Simulation summary

| crystal | symmetry | system | method | remark | result |
|---|---|---|---|---|---|
| NaCd₄P₃ | R3̄m | hole-type charge carriers | HSE06 + spin-orbit coupling | - | Seebeck coefficient (1e+18 cm⁻³ doping, 600 K) 574 μV/K; Seebeck coefficient (1e+19 cm⁻³ doping, 600 K) 380 μV/K; Seebeck coefficient (1e+20 cm⁻³ doping, 600 K) 194 μV/K; Seebeck coefficient (1e+21 cm⁻³ doping, 600 K) 70 μV/K |
| jadeite (NaAlSi₂O₆) | - | n-type conduction | r²SCAN + spin-orbit coupling | - | Seebeck coefficient (1e+18 cm⁻³ doping, 600 K) -478 μV/K; Seebeck coefficient (1e+19 cm⁻³ doping, 600 K) -283 μV/K; Seebeck coefficient (1e+20 cm⁻³ doping, 600 K) -113 μV/K |
| Sc₂SiS | R3̄m | n-type conduction | HSE06 + spin-orbit coupling | - | Seebeck coefficient (1e+18 cm⁻³ doping, 600 K) -8 μV/K; Seebeck coefficient (1e+19 cm⁻³ doping, 600 K) -8 μV/K; Seebeck coefficient (1e+20 cm⁻³ doping, 600 K) -9 μV/K; Seebeck coefficient (1e+21 cm⁻³ doping, 600 K) -11 μV/K |
| YMgScS₄ | Imma | n-type conduction | HSE06 + spin-orbit coupling | - | Seebeck coefficient (1e+18 cm⁻³ doping, 600 K) -500 μV/K; Seebeck coefficient (1e+19 cm⁻³ doping, 600 K) -306 μV/K; Seebeck coefficient (1e+20 cm⁻³ doping, 600 K) -139 μV/K; Seebeck coefficient (1e+21 cm⁻³ doping, 600 K) -78 μV/K |
| HfTiSe₄ | P2/m | n-type conduction | r²SCAN + spin-orbit coupling | The undoped crystal's own electrons and holes change the coefficient by 10 μV/K or more up to 10²⁰ per cm³ at 300 K, up to 10²⁰ at 600 K and up to 10²¹ at 900 K, and the second set's often at heavier doping and lower temperature too. Those values, of which some even have their sign reversed, hang on the overlap, and on giving electrons and holes the same relaxation time. r2SCAN can close a real gap. HSE06 gives these bands a gap of 0.27 eV | Seebeck coefficient (1e+18 cm⁻³ doping, 600 K) 13 μV/K; Seebeck coefficient (1e+19 cm⁻³ doping, 600 K) 5 μV/K; Seebeck coefficient (1e+20 cm⁻³ doping, 600 K) -61 μV/K; Seebeck coefficient (1e+21 cm⁻³ doping, 600 K) -128 μV/K |
| Cs₂Li₁₄Pb₃O₁₄ | Immm | n-type conduction | HSE06 + spin-orbit coupling | - | Seebeck coefficient (1e+18 cm⁻³ doping, 600 K) -516 μV/K; Seebeck coefficient (1e+19 cm⁻³ doping, 600 K) -320 μV/K; Seebeck coefficient (1e+20 cm⁻³ doping, 600 K) -142 μV/K; Seebeck coefficient (1e+21 cm⁻³ doping, 600 K) -38 μV/K |
| Be2SnGeAs4 | I-4 | electrons | r²SCAN + spin-orbit coupling | The undoped crystal's own electrons and holes change the coefficient by 10 μV/K or more up to 10¹⁸ per cm³ at 900 K, and the second set's often at heavier doping and lower temperature too. Those values hang on the gap, and on giving electrons and holes the same relaxation time. r2SCAN usually makes a gap too narrow. HSE06 gives these bands a gap of 1.19 eV | Seebeck coefficient (1e+18 cm⁻³ doping, 600 K) -568 μV/K; Seebeck coefficient (1e+19 cm⁻³ doping, 600 K) -372 μV/K; Seebeck coefficient (1e+20 cm⁻³ doping, 600 K) -193 μV/K; Seebeck coefficient (1e+21 cm⁻³ doping, 600 K) -83 μV/K |
| Sr₃Al₂N₄ | Pnna | hole-type charge carriers | r²SCAN + spin-orbit coupling | - | Seebeck coefficient (1e+18 cm⁻³ doping, 600 K) 759 μV/K; Seebeck coefficient (1e+19 cm⁻³ doping, 600 K) 560 μV/K; Seebeck coefficient (1e+20 cm⁻³ doping, 600 K) 361 μV/K; Seebeck coefficient (1e+21 cm⁻³ doping, 600 K) 158 μV/K |